{"formula": "YPd2Zn4", "sg": "P4_2/mnm, #136", "xc": "PBEsol", "remark": "without LO-TO splitting", "highest phonon wavenumber at q = 0 (without LO–TO splitting) [cm^-1]": 225}